{"formula": "ordered Mg0.5Zn1.5Pd", "sg": "P6/mmm", "xc": "WC", "remark": "doubtful: it includes the strain energy of another functional's geometry", "E_form [eV atom⁻¹]": -0.44}